{"formula": "V5S9", "sg": "Cm", "xc": "DFT (r2SCAN)", "remark": "the magnetic order is undecided", "largest atomic moment [μB]": 1.73, "magnetisation [T]": 0.09, "size of the spin polarisation at Fermi level [%]": 53, "lead of parallel spins over the best other order [meV per magnetic atom]": -6}
{"formula": "MnCoC", "sg": "P21/c", "xc": "DFT (r2SCAN)", "net magnetic moment [μB per atom]": 1.22}
{"formula": "Pd3Zn23", "sg": "Pm", "xc": "DFT (r2SCAN)", "formation energy [eV per atom]": -0.18}
{"formula": "ScNi3Cu2", "sg": "P213", "xc": "DFT (r2SCAN)", "density [g/cm³]": 7.73, "energy above competing phases [meV/atom]": 7, "cohesive energy [eV/atom]": 4.56, "states at Fermi level [per eV per atom]": 0.49}